Computed values

monoclinic AsSb₂Te in C2/m
functional: r²SCAN
volume: 27.9 Å³/atom